First-principles data

O in-diffusion at Si-terminated NiSi2(111), 2.0 × 10¹⁴ O atoms/cm², migration from the most favorable site no deeper than 2.58 Å to the most favorable one 2.58–5.16 Å deep by RPBE + harmonic transition-state theory on rescaled rev-vdW-DF2 geometries and vibrations (remark: not checked against measurements) → common logarithm of the first-order rate constant (s⁻¹) at 200 °C 0.4, common logarithm of the first-order rate constant (s⁻¹) at 300 °C 2.6, common logarithm of the first-order rate constant (s⁻¹) at 400 °C 4.2
a free-standing (100) film of 12 cation layers cut from anatase (I41/amd) TiO2, bare by r2SCAN+rVV10 (remark: not checked against measurements) → mean Bader charge of the cations in cation layer 7 from the higher-vacuum-level face 2.36 e, mean Bader charge of the cations in cation layer 8 from the higher-vacuum-level face 2.36 e, mean Bader charge of the cations in cation layer 9 from the higher-vacuum-level face 2.36 e, mean Bader charge of the cations in cation layer 10 from the higher-vacuum-level face 2.36 e, mean Bader charge of the cations in cation layer 11 from the higher-vacuum-level face 2.33 e, mean Bader charge of the cations in cation layer 12 from the higher-vacuum-level face 2.28 e